## Fe (space group Im-3m), in shear on (001) along [100], other stresses relaxed
DFT (PBEsol) results
remark: functionals differ widely for this metal
true (Cauchy) shear stress when sheared by 1.4%: 1.87 GPa
true (Cauchy) shear stress when sheared by 3.5%: 4.59 GPa
true (Cauchy) shear stress when sheared by 7%: 9.05 GPa
true (Cauchy) shear stress when sheared by 10.5%: 13.0 GPa
true (Cauchy) shear stress when sheared by 14%: 16.6 GPa
true (Cauchy) shear stress when sheared by 17.5%: 18.9 GPa

## a 5-atom Ta cluster on monolayer h-BN, lowest form found, unreacted with the surface
DFT (PBEsol) results
remark: the same calculation in r2SCAN+rVV10 missed its lab check
cluster binding energy per atom vs. separated adatoms on the surface (positive = bound): 4.69 eV
dissociation energy for loss of one atom as an isolated adatom: 6.06 eV
energy per atom relative to the bulk metal: 3.28 eV
E_b = (E_slab + n E_atom − E_cluster/slab)/n: 5.65 eV
fragmentation energy into adsorbed clusters of 3 and 2 atoms: 5.74 eV

## Ga-Zn-O in the amorphous phase (Ga:Zn at. ratio 1:1), O atom (bonded to 1 Ga and 2 Zn at 1.80 to 1.95 Å), non-defective cell, melt-quench realization 2
HSE06 on r²SCAN geometries results
remark: such values missed their lab check; a learned potential made the glass
¹⁷O C_Q: 4.45 MHz

## gaseous SiMe2Cl⁺, singlet, cation of: chlorodimethylsilicon
ωB97X-D3(BJ) results
distance from the silicon centre to a ligand carbon atom: 1.818 Å
Si–Cl distance: 1.969 Å
C–Si–C interatomic angle: 125 deg
smallest ∠(C–Si–Cl): 117 deg
maximum C-Si-Cl angle: 118 deg

## amorphous SiO2 with 4.1 OH per nm², band of the rock of CH3 bonded to N (mixed with the antisymmetric N-C stretch of CH3 bonded to N; the 4th highest in wavenumber of 4 such; one mode per cell) at the reacting site before the step O-H* + O-SiMe2(NMe2)* → (O)2SiMe2* + HNMe2 (earlier: SiMe2(NMe2)2 binds at O-H and loses NMe2 as HNMe2), 1.5 nm² cell
DFT (PBEsol) results
remark: not checked against measurements; one small patch, and a learned potential made the glass; rough, from few k-points
infrared intensity per cell, sum of the two in-plane polarizations: 20 km/mol

## the reaction Ti(CH3)Cl3* + AlI2* → Ti(CH3)Cl2* + AlClI2* on Al-terminated γ-TiAl(110)
optB88-vdW//rev-vdW-DF2 results
remark: this method puts whole depositions too far uphill
reaction energy with each species adsorbed separately: 0.39 eV

## free pair of neutral manganese and zinc atoms, lowest potential curve found, separated-atom asymptote set to zero
scalar-relativistic PBE0 results
remark: not checked against measurements
potential energy of interaction with the atoms 2 Å apart: 1.980 eV
potential energy of interaction with the atoms 2.2 Å apart: 1.076 eV
potential energy of interaction with the atoms 2.4 Å apart: 0.469 eV
potential energy of interaction with the atoms 2.6 Å apart: 0.154 eV
potential energy of interaction with the atoms 2.8 Å apart: 0.000 eV

## the gas-phase reaction MgCl(OEt) → MgCl + OEt
a collision-limit estimate on r²SCAN-D4//PBE0-D3(BJ) results
remark: not checked against measurements
common logarithm of an upper bound on the high-pressure-limit rate constant in s⁻¹ at 200 °C: -21.8
common logarithm of an upper bound on the high-pressure-limit rate constant in s⁻¹ at 300 °C: -14.8
common logarithm of an upper bound on the high-pressure-limit rate constant in s⁻¹ at 400 °C: -9.8

## cubic diamond (carbon), oxygen at a substitutional site, 1×10²⁰ cm⁻³ of defects in the +2 charge state, neglecting phonon-carrier scattering
r²SCAN + T-matrix and Boltzmann transport results
remark: this method missed its lab check on dopants that give free carriers
phonon thermal conductivity at 300 K with the defect's mass mismatch but unchanged force constants: 1990 W/m-K
phonon thermal conductivity at 300 K with defect-induced force-constant changes but no mass difference: 830 W/m-K

## Mo interstitial impurity inside a free-standing trigonal-prismatic (2H) MoTe2 monolayer
rev-vdW-DF2 results
remark: not checked against measurements
formation energy for charge state q = 0, with μ_Mo from body-centered cubic Mo: 2.18 eV
formation energy at q = 0 under molybdenum-rich conditions: 2.18 eV
formation energy at q = 0 under tellurium-rich conditions: 2.71 eV

## orthorhombic Mg5Ga2 (pentamagnesium digallide) (space group Ibam), r2SCAN cell and atomic positions, with b > a > c
LAK + Boltzmann transport with a constant mean free path results
remark: the same calculation in r2SCAN missed its lab check; the mean Hall coefficient's sign depends on the scattering that is assumed
ordinary low-field Hall coefficient R_H for B ∥ a at 295 K (negative for electrons): -0.691 ×10⁻¹⁰ m³/C
ordinary Hall coefficient R_0 at 295 K in a weak field parallel to b (negative for electron-like carriers): -0.450 ×10⁻¹⁰ m³/C
ordinary Hall resistivity per unit field ρ_H/B at 295 K for weak B along c (negative for electron-like conduction): 1.31 ×10⁻¹⁰ m³/C
low-field ordinary Hall constant at 295 K, averaged over field directions (positive if hole-like): 0.055 ×10⁻¹⁰ m³/C

## the reaction Ta((CH3)3CN)(N(CH3)2)2(NH3)* → Ta((CH3)3CN)(N(CH3)2)2(NH2)* + H* on N-terminated ε-TaN(10-11)
r²SCAN+rVV10//rev-vdW-DF2 results
remark: this method puts whole depositions too far uphill
reaction energy with each species adsorbed separately: -1.19 eV